{"formula": "BiGd(001) surface", "sg": "Fm-3m, #225", "case": "d_slab = 15.7 Å", "xc": "SOGGA", "largest spin moment on one atom [μB]": 6.794}
{"formula": "MnRhCl6", "sg": "C2", "xc": "r²SCAN+rVV10", "largest spin moment on one atom [μB]": 3.852}
{"formula": "Cs4O4Ru(100) surface", "sg": "I4/m, #87", "case": "d_slab = 17.0 Å", "xc": "r2SCAN", "remark": "not the ground state", "largest spin moment on one atom [μB]": 1.151}
{"formula": "ordered Hf0.5Ti0.5VO4", "case": "(100)-oriented slab, approximately 10 Å thick, indexed in the unit cell of the ordered structure", "xc": "HISS", "largest spin moment on one atom [μB]": 0.861}